Computed values

The V<sub>Ni</sub><sup>0</sup> defect in Ni<sub>3</sub>In<sub>2</sub>S<sub>2</sub> shandite (28-atom supercell, elemental reference states) was studied in DFT (PBE), where its E<sub>form</sub> equals 0.70 eV.

Within MACE-MPA-0 (machine-learned potential), the O<sub>i</sub><sup>0</sup> defect in Ge<sub>3</sub>Si<sub>2</sub>C<sub>3</sub> [P3m1] (32-atom supercell, elemental reference states) is found to have an E<sub>form</sub> of -2.30 eV.

Within DFT (r2SCAN), the Zn<sub>Cd</sub><sup>0</sup> defect in CdZn<sub>3</sub>O<sub>4</sub> [P3m1] (32-atom supercell, elemental reference states) is found to have an E<sub>form</sub> of -1.12 eV.

The V<sub>Si</sub><sup>0</sup> defect in GeSiS<sub>4</sub> [I-4] (30-atom supercell, elemental reference states) was studied in PBE+D3(BJ) (remark: doubtful: it includes the strain energy of another functional's geometry), where its E<sub>form</sub> equals 3.93 eV.

Within DFT (r2SCAN), the V<sub>Si</sub><sup>0</sup> defect (site 3 of 9) in SnSi<sub>9</sub> [Cm] (30-atom host supercell, Sn-rich regime) is found to have an E<sub>form</sub> of 2.35 eV.

Within DFT (r2SCAN), the Se<sub>Sn</sub><sup>0</sup> defect (site 1 of 2) in Sn<sub>2</sub>PtSSe<sub>5</sub> [P3m1] (36-atom supercell, elemental reference states) (remark: doubtful: it includes the strain energy of another functional's geometry) is found to have an E<sub>form</sub> of 1.93 eV.

The V<sub>O</sub><sup>0</sup> defect in 2H-CuInO<sub>2</sub> (32-atom supercell, elemental reference states) was studied in MACE-MPA-0+D3(BJ) (machine-learned potential), where its E<sub>form</sub> equals 4.38 eV.

The V<sub>Ga</sub><sup>0</sup> defect (site 1 of 4) in InGa<sub>4</sub>AlN<sub>6</sub> [P3m1] (36-atom supercell, elemental reference states) was studied in SevenNet-l3i5 (machine-learned potential), where its E<sub>form</sub> equals 6.93 eV.